{"compound": "TiNi2Si2 (1 0 0) surface", "space_group": "P4/nmm", "system": "film thickness 5.4 Å", "method": "vdW-DF3-opt1", "remark": "doubtful: it includes the strain energy of another functional's geometry", "γ_surf [J/m2]": 2.23}
{"compound": "Zr2TiNb2N5", "space_group": "I4mm", "system": "(110) surface, 6.6 Å film", "method": "HSE12s", "remark": "doubtful: it includes the strain energy of another functional's geometry", "γ_surf [J/m2]": 1.44}
{"compound": "Rb2Ni3S4 (1 1 0) surface", "space_group": "Fmmm", "system": "film thickness 7.5 Å", "method": "r2SCAN meta-GGA", "γ_surf [J/m2]": 0.85}
{"compound": "LaCo2", "space_group": "P6/mmm", "system": "(11-20) surface, 3.9 Å film", "method": "HSE06 hybrid DFT", "remark": "doubtful: it includes the strain energy of another functional's geometry", "γ_surf [J/m2]": 1.03}
{"compound": "W2Pt4Ni3 (0 0 1) surface", "space_group": "C2/m", "system": "film thickness 15.1 Å", "method": "WC", "remark": "doubtful: it includes the strain energy of another functional's geometry", "γ_surf [J/m2]": 2.86}
{"compound": "InGaS2", "space_group": "P21/m", "system": "(010) surface, 11.0 Å film", "method": "r²SCAN+rVV10", "γ_surf [J/m2]": 0.39}
{"compound": "LiAgSO4 (1 0 0) surface", "space_group": "I-4", "system": "film thickness 5.1 Å", "method": "MACE-MPA-0 (machine-learned potential)", "γ_surf [J/m2]": 0.30}
{"compound": "TiSi3C4 (0 1 0) surface", "space_group": "Cm", "system": "film thickness 7.8 Å", "method": "DFT (PBEsol)", "γ_surf [J/m2]": 2.27}